DFT results

- ordered CuGa0.5Al0.5TeSe (C2): MACE-MPA-0+D3(BJ) (machine-learned potential) lowest q = 0 optical phonon frequency ν_opt (minus sign if imaginary) 49.43 1/cm
- La6LuSe8 (Fm-3m): hybrid DFT (HSE06) lowest q = 0 optical phonon frequency ν_opt (minus sign if imaginary) 65.47 1/cm
- Na2SnBrI3 (I4mm): PET-OMat-S (machine-learned potential) lowest q = 0 optical phonon frequency ν_opt (minus sign if imaginary) -74.08 1/cm
- MnIr4CuGa2 (P4/mmm): PET-OMat-S (machine-learned potential) (remark: not the ground state) lowest q = 0 optical phonon frequency ν_opt (minus sign if imaginary) 62.55 1/cm
- La3Pd4Cu4 (Immm): DFT-PBEsol lowest q = 0 optical phonon frequency ν_opt (minus sign if imaginary) 35.93 1/cm
- Ni3Ag6Sn2Bi (P3m1): SevenNet-l3i5 (machine-learned potential) lowest q = 0 optical phonon frequency ν_opt (minus sign if imaginary) -49.38 1/cm
- PbHg2ZnSe4 (Pm): SevenNet-l3i5 (machine-learned potential) lowest q = 0 optical phonon frequency ν_opt (minus sign if imaginary) 18.93 1/cm
- Ru7Si2O12 (C2/c): MACE-MPA-0 (machine-learned potential) (remark: doubtful: it relaxed to a cell whose proportions differ from the given one's by over 8%) lowest q = 0 optical phonon frequency ν_opt (minus sign if imaginary) -41.02 1/cm
- HfZrNbSb (I4/mmm): DFT-PBEsol lowest q = 0 optical phonon frequency ν_opt (minus sign if imaginary) 82.23 1/cm
- AgF2H (R-3m), +2% biaxial strain in (0001), no Poisson relaxation: DFT-PBEsol lowest q = 0 optical phonon frequency ν_opt (minus sign if imaginary) 101.9 1/cm, relative permittivity εr (electronic contribution, averaged over directions) 2.423, isotropically averaged refractive index n(λ → ∞) 1.557
- TiAg2Al (Fm-3m): SOGGA lowest q = 0 optical phonon frequency ν_opt (minus sign if imaginary) 116.9 1/cm
- Sr2AgCuS2F2 (P-4m2): PET-MAD-S 1.6 (machine-learned potential) lowest q = 0 optical phonon frequency ν_opt (minus sign if imaginary) -66.43 1/cm
- VMnCo6 (P-6m2): DFT-PBEsol lowest q = 0 optical phonon frequency ν_opt (minus sign if imaginary) 164.9 1/cm
- Ca2CoRh3 (R-3m): PET-OMat-S (machine-learned potential) lowest q = 0 optical phonon frequency ν_opt (minus sign if imaginary) 87.04 1/cm
- Co3IrGe4 (C2/m): DFT-PBEsol lowest q = 0 optical phonon frequency ν_opt (minus sign if imaginary) 19.96 1/cm
- C6H6N2O2Te (P-1): rVV10 lowest q = 0 optical phonon frequency ν_opt (minus sign if imaginary) 34.82 1/cm